Relaxed structures from a DFT study of SiH3 adsorbed on Co/Si-terminated CoSi(100) precovered with 1.9 (Cp) per nm²

They can include metastable forms and reference structures, such as a clean host or a free molecule. Learned potentials proposed many of the starting structures, and made any amorphous part.

A slab (C15Co64H18Si65), relaxed in rev-vdW-DF2 with the first 64 atoms held:
162
Lattice="12.4992 0 0 0 12.4992 0 0 0 22.5" pbc="T T F"
Co 0 2.219 6
Co 6.25 2.219 6
Co 3.125 5.344 6
Co 9.374 5.344 6
Co 0 8.469 6
Co 6.25 8.469 6
Co 3.125 11.594 6
Co 9.374 11.594 6
Si 0.983 0 6.055
Si 7.232 0 6.055
Si 4.107 3.125 6.055
Si 10.357 3.125 6.055
Si 0.983 6.25 6.055
Si 7.232 6.25 6.055
Si 4.107 9.374 6.055
Si 10.357 9.374 6.055
Si 4.687 0.58 6.874
Si 10.937 0.58 6.874
Co 2.468 1.562 6.929
Co 8.718 1.562 6.929
Si 1.562 3.704 6.874
Si 7.812 3.704 6.874
Co 5.593 4.687 6.929
Co 11.842 4.687 6.929
Si 4.687 6.829 6.874
Si 10.937 6.829 6.874
Co 2.468 7.812 6.929
Co 8.718 7.812 6.929
Si 1.562 9.954 6.874
Si 7.812 9.954 6.874
Co 5.593 10.937 6.929
Co 11.842 10.937 6.929
Co 4.687 2.468 8.21
Co 10.937 2.468 8.21
Co 1.562 5.593 8.21
Co 7.812 5.593 8.21
Co 4.687 8.718 8.21
Co 10.937 8.718 8.21
Co 1.562 11.842 8.21
Co 7.812 11.842 8.21
Si 0.58 1.562 8.264
Si 6.829 1.562 8.264
Si 3.704 4.687 8.264
Si 9.954 4.687 8.264
Si 0.58 7.812 8.264
Si 6.829 7.812 8.264
Si 3.704 10.937 8.264
Si 9.954 10.937 8.264
Co 5.344 0 9.139
Co 11.594 0 9.139
Si 3.125 0.983 9.084
Si 9.374 0.983 9.084
Co 2.219 3.125 9.139
Co 8.469 3.125 9.139
Si 0 4.107 9.084
Si 6.25 4.107 9.084
Co 5.344 6.25 9.139
Co 11.594 6.25 9.139
Si 3.125 7.232 9.084
Si 9.374 7.232 9.084
Co 2.219 9.374 9.139
Co 8.469 9.374 9.139
Si 0 10.357 9.084
Si 6.25 10.357 9.084
Co 0.023 2.23 10.425
Co 6.255 2.226 10.422
Co 3.148 5.34 10.418
Co 9.393 5.348 10.414
Co 0.011 8.464 10.417
Co 6.264 8.468 10.423
Co 3.135 11.603 10.418
Co 9.373 11.586 10.437
Si 0.989 0.008 10.493
Si 4.108 3.121 10.501
Si 10.366 3.127 10.49
Si 0.987 6.254 10.476
Si 7.231 6.253 10.488
Si 4.1 9.364 10.483
Si 10.355 9.364 10.495
Si 7.229 12.493 10.509
Si 4.696 0.555 11.321
Si 10.952 0.57 11.301
Co 8.746 1.521 11.31
Si 1.599 3.689 11.313
Si 7.832 3.697 11.282
Co 11.85 4.695 11.326
Si 4.697 6.784 11.34
Si 10.948 6.809 11.34
Co 2.462 7.782 11.315
Co 8.721 7.776 11.315
Si 1.56 9.952 11.28
Si 7.821 9.96 11.284
Co 5.594 10.921 11.313
Co 11.854 10.914 11.301
Co 2.487 1.54 11.367
Co 5.609 4.672 11.355
Co 4.689 2.439 12.608
Co 11.011 2.498 12.606
Co 1.617 5.613 12.573
Co 7.874 5.599 12.593
Co 4.673 8.666 12.564
Co 10.948 8.699 12.594
Co 1.617 11.859 12.594
Co 7.901 11.89 12.711
Si 0.63 1.546 12.819
Si 6.825 1.603 12.751
Si 3.711 4.658 12.827
Si 9.987 4.69 12.83
Si 6.83 7.736 12.847
Si 0.583 7.775 12.857
Si 3.741 10.916 12.866
Si 10.017 10.899 12.875
Co 2.187 9.353 13.347
Co 8.482 3.07 13.364
Si 0.121 4.049 13.42
Co 8.416 9.353 13.351
Si 6.278 10.178 13.368
Si 0.081 10.3 13.44
Co 11.614 12.45 13.405
Si 9.518 0.949 13.467
Co 2.218 3.066 13.55
Si 6.379 4.015 13.472
Co 5.445 12.382 13.483
Si 3.231 0.844 13.644
Co 5.386 6.083 13.565
Co 11.653 6.107 13.563
Si 3.138 7.205 13.571
Si 9.403 7.214 13.572
Si 7.204 12.266 14.912
H 5.482 0.01 15.047
C 10.671 5.958 15.437
C 2.892 2.456 15.475
C 4.416 5.997 15.453
C 2.785 0.958 15.576
H 7.616 1.023 15.645
H 3.838 2.967 15.644
H 10.479 4.902 15.626
C 3.336 7.033 15.567
C 9.58 6.985 15.562
C 1.602 3.007 15.689
H 4.219 4.948 15.665
C 5.659 6.649 15.664
C 11.906 6.622 15.665
H 0.341 6.116 15.905
H 6.587 6.131 15.9
H 7.455 11.171 15.914
C 1.385 0.722 15.963
C 0.703 1.902 16.02
H 1.425 4.042 15.986
H 8.624 6.69 16.006
H 2.379 6.759 16.024
C 5.385 8.028 16.029
C 4.035 8.244 16.022
C 10.263 8.194 16.046
H 3.561 0.421 16.134
C 11.615 7.992 16.054
H 0.959 12.231 16.118
H 12.137 2.014 16.225
H 9.757 9.141 16.24
H 3.54 9.2 16.204
H 12.371 8.741 16.288
H 6.148 8.774 16.255

A slab (C15Co64H18Si65), relaxed in rev-vdW-DF2 with the first 64 atoms held:
162
Lattice="12.4992 0 0 0 12.4992 0 0 0 22.5" pbc="T T F"
Co 0 2.219 6
Co 6.25 2.219 6
Co 3.125 5.344 6
Co 9.374 5.344 6
Co 0 8.469 6
Co 6.25 8.469 6
Co 3.125 11.594 6
Co 9.374 11.594 6
Si 0.983 0 6.055
Si 7.232 0 6.055
Si 4.107 3.125 6.055
Si 10.357 3.125 6.055
Si 0.983 6.25 6.055
Si 7.232 6.25 6.055
Si 4.107 9.374 6.055
Si 10.357 9.374 6.055
Si 4.687 0.58 6.874
Si 10.937 0.58 6.874
Co 2.468 1.562 6.929
Co 8.718 1.562 6.929
Si 1.562 3.704 6.874
Si 7.812 3.704 6.874
Co 5.593 4.687 6.929
Co 11.842 4.687 6.929
Si 4.687 6.829 6.874
Si 10.937 6.829 6.874
Co 2.468 7.812 6.929
Co 8.718 7.812 6.929
Si 1.562 9.954 6.874
Si 7.812 9.954 6.874
Co 5.593 10.937 6.929
Co 11.842 10.937 6.929
Co 4.687 2.468 8.21
Co 10.937 2.468 8.21
Co 1.562 5.593 8.21
Co 7.812 5.593 8.21
Co 4.687 8.718 8.21
Co 10.937 8.718 8.21
Co 1.562 11.842 8.21
Co 7.812 11.842 8.21
Si 0.58 1.562 8.264
Si 6.829 1.562 8.264
Si 3.704 4.687 8.264
Si 9.954 4.687 8.264
Si 0.58 7.812 8.264
Si 6.829 7.812 8.264
Si 3.704 10.937 8.264
Si 9.954 10.937 8.264
Co 5.344 0 9.139
Co 11.594 0 9.139
Si 3.125 0.983 9.084
Si 9.374 0.983 9.084
Co 2.219 3.125 9.139
Co 8.469 3.125 9.139
Si 0 4.107 9.084
Si 6.25 4.107 9.084
Co 5.344 6.25 9.139
Co 11.594 6.25 9.139
Si 3.125 7.232 9.084
Si 9.374 7.232 9.084
Co 2.219 9.374 9.139
Co 8.469 9.374 9.139
Si 0 10.357 9.084
Si 6.25 10.357 9.084
Co 0.008 2.217 10.419
Co 6.256 2.229 10.424
Co 3.137 5.34 10.418
Co 9.388 5.338 10.409
Co 0.021 8.474 10.424
Co 6.244 8.475 10.441
Co 3.148 11.589 10.424
Co 9.398 11.601 10.416
Si 0.986 -0.001 10.491
Si 7.231 0.013 10.488
Si 4.106 3.123 10.503
Si 10.354 3.112 10.492
Si 7.236 6.247 10.483
Si 0.978 6.251 10.48
Si 4.112 9.379 10.505
Si 10.367 9.371 10.485
Si 10.953 0.55 11.35
Co 2.476 1.516 11.321
Co 8.719 1.535 11.319
Si 1.566 3.683 11.278
Si 7.807 3.701 11.283
Co 11.839 4.671 11.334
Si 4.694 6.845 11.297
Si 10.952 6.795 11.339
Co 2.496 7.789 11.282
Co 8.746 7.774 11.29
Si 1.576 9.937 11.296
Si 7.83 9.959 11.269
Co 11.86 10.927 11.342
Si 4.702 0.552 11.351
Co 5.584 4.71 11.353
Co 5.606 10.924 11.358
Co 4.699 2.45 12.602
Co 10.941 2.438 12.589
Co 1.587 5.594 12.582
Co 7.866 5.617 12.594
Co 10.952 8.691 12.576
Co 1.627 11.836 12.598
Co 7.885 11.876 12.586
Si 9.973 4.673 12.828
Si 6.912 7.767 12.765
Co 4.744 8.698 12.755
Si 3.734 10.927 12.841
Si 9.996 10.934 12.832
Si 0.584 1.508 12.86
Si 6.832 1.531 12.864
Si 3.741 4.645 12.886
Si 0.571 7.77 12.863
Co 2.192 3.086 13.344
Co 8.479 9.342 13.325
Co 8.428 3.113 13.354
Si 0.087 3.988 13.441
Si 3.098 7.124 13.373
Co 2.219 9.288 13.395
Si 6.326 4.06 13.466
Co 11.643 6.096 13.544
Co 5.338 6.216 13.528
Si 0.115 10.24 13.456
Si 6.406 10.291 13.456
Si 3.164 0.959 13.586
Si 9.403 0.974 13.582
Si 9.425 7.196 13.573
Co 5.407 12.345 13.561
Co 11.663 12.336 13.562
Si 5.107 7.96 14.963
H 5.443 6.25 15.106
C 10.711 5.951 15.44
C 4.435 12.169 15.435
C 10.691 12.173 15.431
C 3.351 0.703 15.571
C 9.589 0.685 15.567
H 10.578 4.886 15.628
C 9.575 6.923 15.569
H 4.238 11.114 15.626
H 10.518 11.113 15.616
C 5.675 0.324 15.669
C 11.918 0.351 15.666
C 11.915 6.674 15.66
H 6.307 8.486 15.717
H 0.387 6.223 15.862
H 6.604 12.304 15.899
H 0.359 12.35 15.893
H 2.392 0.41 16.013
H 8.631 0.373 15.996
H 8.61 6.587 15.965
H 3.982 8.077 15.957
C 5.393 1.691 16.073
C 11.61 1.71 16.077
C 4.043 1.902 16.068
C 10.255 1.892 16.077
C 11.559 8.024 16.058
C 10.196 8.155 16.065
H 6.154 2.434 16.314
H 12.357 2.464 16.328
H 9.728 2.821 16.303
H 3.544 2.851 16.271
H 12.28 8.805 16.3
H 9.634 9.064 16.29

A slab (C15Co64H18Si65), relaxed in rev-vdW-DF2 with the first 64 atoms held:
162
Lattice="12.4992 0 0 0 12.4992 0 0 0 22.5" pbc="T T F"
Co 0 2.219 6
Co 6.25 2.219 6
Co 3.125 5.344 6
Co 9.374 5.344 6
Co 0 8.469 6
Co 6.25 8.469 6
Co 3.125 11.594 6
Co 9.374 11.594 6
Si 0.983 0 6.055
Si 7.232 0 6.055
Si 4.107 3.125 6.055
Si 10.357 3.125 6.055
Si 0.983 6.25 6.055
Si 7.232 6.25 6.055
Si 4.107 9.374 6.055
Si 10.357 9.374 6.055
Si 4.687 0.58 6.874
Si 10.937 0.58 6.874
Co 2.468 1.562 6.929
Co 8.718 1.562 6.929
Si 1.562 3.704 6.874
Si 7.812 3.704 6.874
Co 5.593 4.687 6.929
Co 11.842 4.687 6.929
Si 4.687 6.829 6.874
Si 10.937 6.829 6.874
Co 2.468 7.812 6.929
Co 8.718 7.812 6.929
Si 1.562 9.954 6.874
Si 7.812 9.954 6.874
Co 5.593 10.937 6.929
Co 11.842 10.937 6.929
Co 4.687 2.468 8.21
Co 10.937 2.468 8.21
Co 1.562 5.593 8.21
Co 7.812 5.593 8.21
Co 4.687 8.718 8.21
Co 10.937 8.718 8.21
Co 1.562 11.842 8.21
Co 7.812 11.842 8.21
Si 0.58 1.562 8.264
Si 6.829 1.562 8.264
Si 3.704 4.687 8.264
Si 9.954 4.687 8.264
Si 0.58 7.812 8.264
Si 6.829 7.812 8.264
Si 3.704 10.937 8.264
Si 9.954 10.937 8.264
Co 5.344 0 9.139
Co 11.594 0 9.139
Si 3.125 0.983 9.084
Si 9.374 0.983 9.084
Co 2.219 3.125 9.139
Co 8.469 3.125 9.139
Si 0 4.107 9.084
Si 6.25 4.107 9.084
Co 5.344 6.25 9.139
Co 11.594 6.25 9.139
Si 3.125 7.232 9.084
Si 9.374 7.232 9.084
Co 2.219 9.374 9.139
Co 8.469 9.374 9.139
Si 0 10.357 9.084
Si 6.25 10.357 9.084
Co 0.018 2.224 10.426
Co 6.261 2.222 10.418
Co 3.127 5.356 10.438
Co 9.391 5.356 10.421
Co 0.022 8.463 10.424
Co 6.274 8.472 10.421
Co 3.14 11.588 10.414
Co 9.381 11.588 10.419
Si 4.113 3.129 10.498
Si 10.349 3.135 10.476
Si 7.239 6.243 10.495
Si 0.988 6.252 10.509
Si 4.112 9.382 10.489
Si 10.36 9.37 10.484
Si 0.982 12.49 10.479
Si 7.228 12.486 10.492
Si 4.682 0.584 11.278
Si 10.938 0.556 11.275
Co 2.481 1.542 11.293
Co 8.708 1.547 11.332
Si 1.592 3.71 11.286
Si 7.829 3.677 11.344
Co 5.611 4.656 11.32
Co 11.846 4.686 11.305
Si 4.705 6.829 11.288
Si 10.964 6.807 11.32
Si 1.581 9.932 11.326
Co 5.598 10.911 11.321
Co 11.846 10.892 11.314
Co 2.484 7.804 11.366
Co 8.74 7.797 11.35
Si 7.828 9.919 11.351
Co 4.739 2.507 12.621
Co 10.942 2.459 12.566
Co 7.85 5.57 12.591
Co 10.991 8.71 12.591
Co 4.758 8.759 12.597
Co 1.58 11.824 12.564
Co 7.816 11.807 12.59
Co 1.642 5.59 12.71
Si 0.62 1.496 12.842
Si 6.851 1.555 12.828
Si 0.591 7.835 12.795
Si 6.872 7.816 12.834
Si 9.97 4.642 12.89
Si 3.765 4.669 12.873
Si 3.709 10.909 12.855
Si 9.951 10.874 12.851
Si 0.02 3.912 13.313
Co 5.306 12.493 13.347
Co 11.562 12.453 13.343
Si 3.197 0.933 13.432
Si 9.452 0.858 13.437
Co 2.183 3.08 13.402
Co 5.358 6.232 13.355
Co 8.527 2.972 13.549
Co 11.689 6.124 13.544
Si 9.509 7.107 13.467
Si 3.279 7.191 13.483
Si 6.311 4.088 13.596
Co 8.551 9.195 13.575
Co 2.243 9.262 13.557
Si 0.043 10.342 13.555
Si 6.279 10.354 13.592
Si 0.961 5.635 14.933
H 11.858 6.29 15.129
C 7.602 2.826 15.447
C 7.563 9.041 15.434
C 1.232 9.273 15.455
H 7.45 1.763 15.629
C 6.482 3.817 15.591
H 7.369 7.984 15.612
C 6.479 10.073 15.574
C 0.187 10.337 15.566
C 8.819 3.527 15.665
H 0.989 8.234 15.66
C 8.806 9.691 15.672
C 2.497 9.88 15.665
H 0.947 4.431 15.843
H 1.736 6.601 15.791
H 9.783 3.058 15.862
H 9.733 9.169 15.91
H 3.407 9.332 15.906
H 5.518 3.492 15.999
H 5.522 9.777 16.019
H 11.72 10.093 16.019
C 2.265 11.269 16.017
C 0.921 11.531 15.999
C 8.488 4.88 16.076
C 7.128 5.034 16.092
C 8.523 11.057 16.084
C 7.172 11.266 16.083
H 0.459 0.002 16.184
H 3.05 11.989 16.246
H 9.225 5.645 16.32
H 6.585 5.95 16.329
H 9.283 11.796 16.337
H 6.666 12.205 16.311

A slab (C15Co64H18Si65), relaxed in rev-vdW-DF2 with the first 64 atoms held:
162
Lattice="12.4992 0 0 0 12.4992 0 0 0 22.5" pbc="T T F"
Co 0 2.219 6
Co 6.25 2.219 6
Co 3.125 5.344 6
Co 9.374 5.344 6
Co 0 8.469 6
Co 6.25 8.469 6
Co 3.125 11.594 6
Co 9.374 11.594 6
Si 0.983 0 6.055
Si 7.232 0 6.055
Si 4.107 3.125 6.055
Si 10.357 3.125 6.055
Si 0.983 6.25 6.055
Si 7.232 6.25 6.055
Si 4.107 9.374 6.055
Si 10.357 9.374 6.055
Si 4.687 0.58 6.874
Si 10.937 0.58 6.874
Co 2.468 1.562 6.929
Co 8.718 1.562 6.929
Si 1.562 3.704 6.874
Si 7.812 3.704 6.874
Co 5.593 4.687 6.929
Co 11.842 4.687 6.929
Si 4.687 6.829 6.874
Si 10.937 6.829 6.874
Co 2.468 7.812 6.929
Co 8.718 7.812 6.929
Si 1.562 9.954 6.874
Si 7.812 9.954 6.874
Co 5.593 10.937 6.929
Co 11.842 10.937 6.929
Co 4.687 2.468 8.21
Co 10.937 2.468 8.21
Co 1.562 5.593 8.21
Co 7.812 5.593 8.21
Co 4.687 8.718 8.21
Co 10.937 8.718 8.21
Co 1.562 11.842 8.21
Co 7.812 11.842 8.21
Si 0.58 1.562 8.264
Si 6.829 1.562 8.264
Si 3.704 4.687 8.264
Si 9.954 4.687 8.264
Si 0.58 7.812 8.264
Si 6.829 7.812 8.264
Si 3.704 10.937 8.264
Si 9.954 10.937 8.264
Co 5.344 0 9.139
Co 11.594 0 9.139
Si 3.125 0.983 9.084
Si 9.374 0.983 9.084
Co 2.219 3.125 9.139
Co 8.469 3.125 9.139
Si 0 4.107 9.084
Si 6.25 4.107 9.084
Co 5.344 6.25 9.139
Co 11.594 6.25 9.139
Si 3.125 7.232 9.084
Si 9.374 7.232 9.084
Co 2.219 9.374 9.139
Co 8.469 9.374 9.139
Si 0 10.357 9.084
Si 6.25 10.357 9.084
Co 0.023 2.23 10.425
Co 6.262 2.228 10.424
Co 3.136 5.337 10.414
Co 9.394 5.345 10.411
Co 0.013 8.48 10.427
Co 6.27 8.478 10.423
Co 3.135 11.591 10.413
Co 9.379 11.587 10.435
Si 4.109 3.129 10.486
Si 10.368 3.131 10.486
Si 0.973 6.235 10.495
Si 7.23 6.247 10.491
Si 4.108 9.378 10.483
Si 10.364 9.378 10.496
Si 0.98 12.486 10.498
Si 7.234 12.483 10.511
Si 4.701 0.554 11.314
Si 10.974 0.562 11.328
Co 2.485 1.511 11.305
Co 8.741 1.52 11.303
Si 1.574 3.674 11.305
Si 7.831 3.699 11.278
Si 4.709 6.8 11.317
Si 10.956 6.817 11.332
Co 2.471 7.766 11.293
Co 8.725 7.787 11.287
Si 1.575 9.931 11.3
Si 7.828 9.959 11.305
Co 5.605 10.929 11.331
Co 5.605 4.665 11.368
Co 11.853 4.674 11.371
Co 11.862 10.921 11.372
Co 4.722 2.466 12.575
Co 11.004 2.494 12.579
Co 1.59 5.567 12.6
Co 7.846 5.585 12.593
Co 4.716 8.714 12.569
Co 10.972 8.739 12.6
Co 1.608 11.819 12.607
Si 6.828 1.627 12.743
Co 7.906 11.889 12.733
Si 3.728 4.657 12.817
Si 9.986 4.684 12.823
Si 10.011 10.899 12.831
Si 0.607 1.536 12.861
Si 0.59 7.788 12.86
Si 6.857 7.751 12.858
Si 3.745 10.918 12.883
Co 8.514 3.068 13.34
Si 9.503 0.968 13.434
Co 2.271 3.026 13.379
Si 3.193 7.164 13.416
Si 9.434 7.211 13.429
Co 2.266 9.283 13.365
Co 8.439 9.327 13.401
Si 6.311 10.211 13.411
Si 3.231 0.911 13.451
Co 5.333 6.184 13.519
Co 11.58 6.197 13.533
Co 5.416 12.41 13.517
Co 11.602 12.437 13.53
Si 0.137 3.995 13.615
Si 6.382 4.012 13.607
Si 0.14 10.243 13.62
Si 7.188 12.359 14.931
H 5.456 0.053 15.092
C 11.318 5.273 15.449
C 11.331 11.514 15.447
C 5.089 5.301 15.456
H 7.578 1.15 15.621
C 6.037 4.157 15.606
C 12.312 4.17 15.613
H 10.247 5.111 15.572
H 4.014 5.185 15.59
C 12.34 10.422 15.613
H 10.264 11.336 15.588
C 11.992 0.247 15.681
C 5.819 6.494 15.685
C 11.992 6.496 15.687
H 11.48 1.186 15.88
H 11.492 7.443 15.88
H 5.379 7.476 15.856
H 5.68 3.185 15.967
H 11.987 3.204 16.012
H 12.027 9.459 16.028
H 7.491 11.301 15.954
C 1.014 4.824 16.142
C 7.267 4.755 16.13
C 7.156 6.12 16.115
C 0.843 6.182 16.128
C 1.04 11.095 16.128
C 0.85 12.449 16.113
H 1.98 10.585 16.343
H 1.6 0.703 16.356
H 8.167 4.182 16.361
H 1.938 4.294 16.378
H 7.943 6.831 16.366
H 1.598 6.926 16.384
